First-principles data

HSE06 predicts that BaLi2MgO8V2 in P-3 has a lowest optical phonon frequency at Γ (imaginary shown as negative) of 97.43 1/cm.